Computed values

We ran r2SCAN+rVV10 on a vacuum-separated HfO2 (001) slab containing 6 cation planes and constructed from the antipolar orthorhombic structure (space group Pbca) (planes indexed using lattice constants 10.0, 5.2, 5.0 Å, after adsorption of 2 H2O on each face of the 52 Å² cell) (remark: not checked against measurements; sensitive to the arrangement of H; the k-mesh can miss a band edge) and found that its ionisation energy I measured to the upper of the slab's two vacuum levels is 7.14 eV, its ionization energy of the surface with the lower vacuum level is 6.75 eV, its EA (higher-vacuum-level surface) is 2.55 eV, its electron affinity of the surface with the lower vacuum level is 2.16 eV and its calculated band gap (counting any surface states) is 4.6 eV. We ran r2SCAN+rVV10 on an unsupported 8-cation-layer ZrO2 (100) slab cleaved from the tetragonal P42/nmc phase (indexed with a = 3.6 Å, b = 3.6 Å, c = 5.2 Å, 1 × (O → 2 F) per 37 Å² surface cell on each side) (remark: not checked against measurements; it may have no barrier to the lower form; only metastable; the k-mesh can miss a band edge) and found that its two-surface average ionization energy (IE) is 8.19 eV, its EA (average of both surfaces) is 3.62 eV and its calculated band gap (counting any surface states) is 4.6 eV. When a free-standing TiO2(110) thin film (rutile, P42/mnm, 4 cation layers) (2×1 cell, with 1 × (O replaced by 2 F) on each face per 38 Å² cell) is calculated with HSE06 on r2SCAN+rVV10 geometries (remark: this method missed its lab check; the k-mesh can miss a band edge), the ionisation potential from the bulk valence band maximum averaged over the two faces is 8.85 eV. We ran one-shot HSE06 on r2SCAN+rVV10 orbitals and geometries on a slab model of the orthorhombic Pca21 Hf0.5Zr0.5O2 (101) surface (free-standing, 8 cation layers) (polar axis c, Hf and Zr in alternate planes, in-plane lattice relaxed, with areas as cut, with 1 × (OH⁻ added on the positive face and H⁺ added on the negative face) per 37 Å² cell) (remark: this method missed its lab check; sensitive to the arrangement of H; the k-mesh can miss a band edge) and found that its E_vac − E_VBM(bulk) at the positive polar surface is 6.96 eV and its bulk-referenced ionization potential of the negatively polarized surface is 7.01 eV.